* the reaction cod* + O* → cyclo[CH2CH2CHCHCH2CHCHCH]* + OH* on Rh(100), cod: 1,5-cyclooctadiene: harmonic transition-state theory on rev-vdW-DF2 (remark: this method missed its lab check on barriers; a lower path, on which other bonds change too, may exist) log10 of the forward rate constant in s⁻¹ (200 °C, per site at unit coverages) 1.5, log10 of the forward rate constant in s⁻¹ (300 °C, per site at unit coverages) 3.6, log10 of the forward rate constant in s⁻¹ (400 °C, per site at unit coverages) 5.0, log10 of the backward rate constant in s⁻¹ (300 °C, per site at unit coverages) -0.9